According to r2SCAN, TaTi7N4 in Imma, orthorhombic (middle pair) (remark: doubtful) has an interaction energy of the pair (negative for attraction) of 0.060 eV. According to rev-vdW-DF2, Sc4ZnPt7 in Imm2, orthorhombic (middle pair) (remark: doubtful: it includes the strain energy of another functional's geometry) has an interaction energy of the pair (negative for attraction) of 0.494 eV. According to r2SCAN+SOC, Nb7ReRh8 in I4/mmm, tetragonal (middle pair) (remark: doubtful: it includes the strain energy of another functional's geometry) has an interaction energy of the pair (negative for attraction) of 0.255 eV. According to rVV10, Be13AsTe12 in P1 (far pair) (remark: doubtful) has an interaction energy of the pair (negative for attraction) of 0.003 eV. At the HSE06 level, Mg7CuSi4 in Pm (far pair) (remark: doubtful: it includes the strain energy of another functional's geometry) shows an interaction energy of the pair (negative for attraction) of -0.042 eV. At the PET-OMat-S (machine-learned potential) level, ZnRu7Si8 in I4/mmm, tetragonal (close pair) shows an interaction energy of the pair (negative for attraction) of -0.353 eV. According to LDA, Ge2MgSb7Te14 in Cm, monoclinic (far pair) (remark: doubtful: it includes the strain energy of another functional's geometry) has an interaction energy of the pair (negative for attraction) of 0.159 eV. At the r2SCAN level, La6Ag6BiSb5 in P321, trigonal (middle pair) shows an interaction energy of the pair (negative for attraction) of -0.001 eV.